hexagonal V$_{2}$AlC in P6$_{3}$/mmc, no. 194, Ni$_{\mathrm{V}}$ defect | r2SCAN (remark: not checked against measurements) | heat of solution of nickel (references: bulk Ni and bulk V): 1.79 eV
SnS-structured monolayer SiSe, relaxed from a polar start | r2SCAN+rVV10 (remark: not checked against measurements; the polarization's branch is taken from another method; another form is lower than the polar one) | in-plane P_2D: 600 pC/m | effective charge from the dipole moment per metal atom divided by its polar displacement: 4.3 e
free-standing HfO$_{2}$ slab (parent phase: monoclinic P21/c, orientation: ($\bar{1}$11), cation layers: 6), Hf-site In doping in the second metal layer, 2 In and 1 vacant O site per 44 Å² of film, uncapped | r2SCAN on r2SCAN+rVV10 geometries (remark: the same calculation in r2SCAN+rVV10 missed its lab check; includes a move of the O vacancy to the surface) | In segregation energy relative to the film center, negative when favorable: -0.292 eV per In
gas-phase abstraction Pt(CH3)2(cod) + O → Pt(cyclo[CH2CH2CHCHCH2CHCHCH])(CH3)2 + OH, cod: 1,5-cyclooctadiene | ωB97M-V//ωB97X-D3(BJ) (remark: this method missed its lab check on activation energies) | H(TS) − H(separated reactants) at 298 K on the triplet (S = 1) surface: -29.5 kJ mol⁻¹